First-principles data

MS0 predicts that Ti<sub>La</sub> in rhombohedral LaAlO<sub>3</sub> in R-3c, rhombohedral (site fraction 1/8) has a total spin magnetic moment of the cell of 0.999 μ_B and a highest spin magnetic moment among all atomic sites of 0.931 μ_B.

AM05 gives a neutral H interstitial in TlTaF6 in R-3 (32-atom cell) a total spin magnetic moment of the cell of 0.998 μ_B and a highest spin magnetic moment among all atomic sites of 0.343 μ_B.

HLE17 predicts that Sb substituting for Te (4-fold site) in CsAlTe2 in C2 (1 in 16) has a total spin magnetic moment of the cell of 1 μ_B and a highest spin magnetic moment among all atomic sites of 0.370 μ_B.

PBEsol predicts that Co substituting for Mo in La2MoO6 in I41/acd (1 in 4) has a total spin magnetic moment of the cell of 3 μ_B and a highest spin magnetic moment among all atomic sites of 1.530 μ_B.

r2SCAN predicts that Ca<sub>i</sub><sup>0</sup> in monoclinic CaY<sub>2</sub>Se<sub>4</sub> in P2/m, monoclinic (28 atoms/cell) (remark: doubtful) has a total spin magnetic moment of the cell of 0.330 μ_B and a highest spin magnetic moment among all atomic sites of 0.025 μ_B.

TM predicts that Hg<sub>Cu</sub> in orthorhombic CaCu<sub>2</sub>O<sub>4</sub> in Pmna, orthorhombic (site fraction 1/8) has a total spin magnetic moment of the cell of 1 μ_B and a highest spin magnetic moment among all atomic sites of 0.157 μ_B.

rev-vdW-DF2 predicts that a neutral As vacancy (8-fold site) in Ca2CdAs2 in Cmc21 (30-atom cell) (remark: doubtful: the moment doesn't fit the electron count, so bands are partly filled on this k-mesh) has a total spin magnetic moment of the cell of 0.857 μ_B and a highest spin magnetic moment among all atomic sites of 0.063 μ_B.

r2SCAN+D3(BJ)-ATM predicts that N<sub>i</sub><sup>0</sup> in orthorhombic Hf<sub>3</sub>N<sub>2</sub>O<sub>3</sub> in Cmc2<sub>1</sub>, orthorhombic (32 atoms/cell) has a total spin magnetic moment of the cell of 1 μ_B and a highest spin magnetic moment among all atomic sites of 0.224 μ_B.

r2SCAN predicts that Sn<sub>In</sub> in tetragonal InAl<sub>3</sub>P<sub>4</sub> in P-4m2, tetragonal (site fraction 1/4) (remark: doubtful) has a total spin magnetic moment of the cell of 0.480 μ_B and a highest spin magnetic moment among all atomic sites of 0.069 μ_B.

r2SCAN gives Pd<sub>Rh</sub> in tetragonal MnRh<sub>2</sub>S<sub>4</sub> in I4<sub>1</sub>/amd, tetragonal (site fraction 1/8) (remark: doubtful) a total spin magnetic moment of the cell of 0.000 μ_B and a highest spin magnetic moment among all atomic sites of 4.181 μ_B.

B3LYP gives a vanadium substitutional on Hg (site 2 of 4) in orthorhombic Hg<sub>8</sub>STe<sub>7</sub> in Fmm2, orthorhombic (site fraction 1/16) (remark: doubtful: the moment doesn't fit the electron count, so bands are partly filled on this k-mesh) a total spin magnetic moment of the cell of 2 μ_B and a highest spin magnetic moment among all atomic sites of 2.153 μ_B.

HSE06 gives Co substituting for Pd in RuPt6Pd in P4/mmm (1 in 4) (remark: doubtful) a total spin magnetic moment of the cell of 7.434 μ_B.

r2SCAN+D4 gives Bi<sub>Ca</sub> in tetragonal Sr<sub>3</sub>CaF<sub>8</sub> in I4/mmm, tetragonal (site fraction 1/4) a total spin magnetic moment of the cell of 1 μ_B and a highest spin magnetic moment among all atomic sites of 0.341 μ_B.

r2SCAN predicts that Sc<sub>Ti</sub> in tetragonal BaTiO<sub>3</sub> (site fraction 1/8) (remark: doubtful: the moment doesn't fit the electron count, so bands are partly filled on this k-mesh) has a total spin magnetic moment of the cell of 0.837 μ_B and a highest spin magnetic moment among all atomic sites of 0.067 μ_B.

r2SCAN gives Mo<sub>Al</sub> in B2 RhAl in Pm-3m, cubic (site fraction 1/16) (remark: doubtful) a total spin magnetic moment of the cell of 2.442 μ_B.

LDA gives Bi<sub>Te</sub> in a sheet of MoSeTe (site fraction 1/12) (remark: doubtful) a total spin magnetic moment of the cell of 0.000 μ_B and a highest spin magnetic moment among all atomic sites of 0.000 μ_B.